Ir₄CuAl₅ [P4/mmm, #123], (110) facet, 4.2 Å film by rev-vdW-DF2 => density of states within about 0.2 eV of the Fermi level 0.572 states/eV per atom
EuOBr [P4/nmm, #129] by r²SCAN => density of states within about 0.2 eV of the Fermi level 0.418 states/eV per atom, spin polarisation near the Fermi level 99.95 %, largest spin moment on one atom 5.922 μB
Ti₄GeC₂Bi [P6̄m2, #187] by r²SCAN+SOC => density of states within about 0.2 eV of the Fermi level 0.555 states/eV per atom
WGe₂ [I4/mmm, #139], (101) facet, 15.3 Å film by HSEsol => density of states within about 0.2 eV of the Fermi level 0.321 states/eV per atom
NbRuCo, (11-20) film, about 8 Å thick by r²SCAN => density of states within about 0.2 eV of the Fermi level 0.744 states/eV per atom
HfRhCuAl [F4̄3m, #216] by optPBE-vdW => density of states within about 0.2 eV of the Fermi level 0.595 states/eV per atom, mean Fermi velocity 4.162 10⁵ m/s
La₃Bi₇ [Cmmm, #65], (100) facet, 9.7 Å film by r²SCAN => density of states within about 0.2 eV of the Fermi level 0.460 states/eV per atom
Zr₄Co [Ibam, #72], (110) facet, 10.9 Å film by GGA-PBEsol => density of states within about 0.2 eV of the Fermi level 1.152 states/eV per atom
Ta₂NbMo₃ [P4/mmm, #123], (110) facet, 9.0 Å film by HISS => density of states within about 0.2 eV of the Fermi level 0.645 states/eV per atom
Au₅Cu [P6̄2m, #189], (101̄0) facet, 4.2 Å film by HSE => density of states within about 0.2 eV of the Fermi level 0.194 states/eV per atom
HfZr₄N [P1̄, #2], (110) facet, 11.1 Å film by GGA-PBEsol => density of states within about 0.2 eV of the Fermi level 0.997 states/eV per atom
TiRuCoGe [F4̄3m, #216], (110) facet, 6.3 Å film by GGA-PBEsol => density of states within about 0.2 eV of the Fermi level 0.589 states/eV per atom, largest spin moment on one atom 0.000 μB
PtCuAl [P3̄m1, #164], (112̄0) facet, 6.4 Å film by HSE (remark: doubtful) => density of states within about 0.2 eV of the Fermi level 0.374 states/eV per atom
BaIrNiAs2 [I-4m2] by r²SCAN+rVV10 => density of states within about 0.2 eV of the Fermi level 0.869 states/eV per atom
Co₃PtPd [R3m, #160] by GGA-PBEsol => density of states within about 0.2 eV of the Fermi level 0.962 states/eV per atom, spin polarisation near the Fermi level -66.61 %, shear modulus (Hill average) 114.0 GPa, Young's modulus (Hill average) 294.5 GPa, elastic constant C11 424.3 GPa, elastic constant C12 158.7 GPa
FeNiCu₂ [P4mm, #99], (110) facet, 7.1 Å film by DFT-LDA => density of states within about 0.2 eV of the Fermi level 0.855 states/eV per atom, spin polarisation near the Fermi level -51.38 %, largest spin moment on one atom 2.814 μB
CmAs [Fm3̄m, #225], (001) facet, 11.6 Å film by HSE => density of states within about 0.2 eV of the Fermi level 0.065 states/eV per atom, spin polarisation near the Fermi level 87.26 %, largest spin moment on one atom 6.813 μB
CaPdZnGa [R3m] by mBEEF => density of states within about 0.2 eV of the Fermi level 0.468 states/eV per atom, mean Fermi velocity 6.079 10⁵ m/s
ZrTi₄Ir [C2/m, #12], (010) facet, 9.0 Å film by r²SCAN => density of states within about 0.2 eV of the Fermi level 1.160 states/eV per atom
La₂GaTe [R3̄m, #166], (112̄0) facet, 6.5 Å film by r²SCAN+SOC => density of states within about 0.2 eV of the Fermi level 0.775 states/eV per atom
Al [R3̄m, #166], (0001) facet, 14.0 Å film by HSE (remark: doubtful) => density of states within about 0.2 eV of the Fermi level 0.462 states/eV per atom
Fe4Co3 [I4/mmm], (100) surface, 5.6 Å film by r²SCAN => density of states within about 0.2 eV of the Fermi level 0.647 states/eV per atom, spin polarisation near the Fermi level -59.02 %, largest spin moment on one atom 3.254 μB
Au4Al [P213], (001) surface, 13.8 Å film by GGA-PBEsol => density of states within about 0.2 eV of the Fermi level 0.345 states/eV per atom
Mn3N2 [R-3c], (0001) surface, 6.8 Å film by GGA-PBEsol => density of states within about 0.2 eV of the Fermi level 0.618 states/eV per atom, spin polarisation near the Fermi level 3.62 %
PtIn2 [Fm-3m], (311) surface, 7.7 Å film by GGA-PBEsol => density of states within about 0.2 eV of the Fermi level 0.517 states/eV per atom
CrAu8Ag2 [P-1], (001) surface, 15.1 Å film by GGA-PBEsol (remark: not the ground state) => density of states within about 0.2 eV of the Fermi level 0.358 states/eV per atom, spin polarisation near the Fermi level 20.94 %, largest spin moment on one atom 3.663 μB
V₄Cr₃ [Cm, #8], (010) facet, 7.2 Å film by BLYP => density of states within about 0.2 eV of the Fermi level 1.251 states/eV per atom
LaPd₂GaGe [P4/nmm, #129], (100) facet, 6.5 Å film by r²SCAN => density of states within about 0.2 eV of the Fermi level 0.648 states/eV per atom
Ag₃CuIn₃ [P6₃/mmc, #194], (0001) facet, 11.2 Å film by r²SCAN+D3(BJ)-ATM => density of states within about 0.2 eV of the Fermi level 0.416 states/eV per atom
Ti2NbGe6, (001) film, about 14 Å thick ({0001} on the underlying hexagonal axes), with Mo for the outermost Ti by HISS => density of states within about 0.2 eV of the Fermi level 0.404 states/eV per atom
LaFe2C2 [Fddd] by optB88-vdW => density of states within about 0.2 eV of the Fermi level 0.569 states/eV per atom
RuCrO₄ [Cmmm, #65] by GGA-PBEsol => density of states within about 0.2 eV of the Fermi level 0.586 states/eV per atom, spin polarisation near the Fermi level 2.14 %, largest spin moment on one atom 1.596 μB